hybrid DFT (HSE06) gives Zn substituting for Al in Y2CoAl in P4/mmm (1 in 8) a substitution energy E_sub of 0.3 eV.

r2SCAN+SOC gives a neutral Ge vacancy (site 3 of 4) in Hf5Ti5Ge6 in Amm2 (32-atom cell) a D(E) averaged from about 0.4 eV below to about 0.4 eV above EF of 0.673 states/eV per atom.

MS-PBEl gives a neutral Mg interstitial in Ba3SrMg8 in R3m (48-atom cell, from the pure elements) (remark: doubtful: it includes the strain energy of another functional's geometry) a ΔEf of 1.8 eV.

DFT-PBEsol gives SrMg5In6 in Cmmm, #65 (remark: without LO-TO splitting) an ω_max(Γ) of 202 cm⁻¹.

r2SCAN+D3(BJ) gives ordered Hf0.75Ti0.25Se2 in P2/m, #10 a volume per atom of 24 A^3/atom.

DFT (r2SCAN) predicts that ordered Hg0.5Zn0.5Te in P63mc, #186 has a length of lattice vector a of 4.478 angstrom and a lattice parameter c of 14.71 angstrom.

SCAN+rVV10 predicts that Er substituting for Ti in beta-Ti3Au in Pm-3n (1 in 24) (remark: doubtful: the cells may be in different spin or electronic states, so their differences needn't come from the stated change) has a D(E) averaged from about 0.4 eV below to about 0.4 eV above EF of 0.885 states/eV per atom.

DFT (r2SCAN) predicts that the (100) face of Ca2Au2Cu in Immm, #71 (8.4 Å slab) (remark: doubtful) has a D(E) averaged from about 0.2 eV below to about 0.2 eV above EF of 0.392 states/eV per atom.

rVV10 predicts that Te-site Bi (Bi_Te) (site 5 of 6) in HfMo3Se2Te6 in P3m1, #156 (1/24 substitution) has a substitution energy E_sub of 1.4 eV.

DFT-PBEsol predicts that a (110)-oriented film of Zr3NbPd2 (thickness ≈ 10 Å, indexed as {110} in the underlying cubic cell, Pt substituted for the outermost Pd) has a mean nearest-neighbor separation of 2.750 angstrom, a height difference Δz between the highest and lowest atoms of 7.552 angstrom and a substituent–host NN distance in the slab of 2.687 angstrom.

DFT (r2SCAN) gives In-site Sn (Sn_In) (site 2 of 3) in In5GaN6 in P2, #3 (1/10 substitution) a computed energy gap between occupied and unoccupied states of 0.000 eV.

DFT-PBEsol gives a (010)-oriented film of Ti3V2C5 (slab thickness of about 8 Å) a length of lattice vector a of 6.667 angstrom, a unit cell dimension b of 9.433 angstrom, a mean nearest-neighbor separation of 2.042 angstrom and a height difference Δz between the highest and lowest atoms of 6.412 angstrom.